crystal  symmetry  case  theory  remark  result
CaSc2SiN4  Cmcm  neutral vacancy on the nitrogen sublattice (next to 4 Sc), simulation box of 48 atoms  DFT-HSE06  -  calculated largest Eg near the Fermi energy 1.225 eV; calculated energy gap between occupied and unoccupied states 0.000 eV
InAu2Sb  P-6m2  -  DFT-HSE06  doubtful: it includes the strain energy of another functional's geometry  E_f -0.16 eV atom⁻¹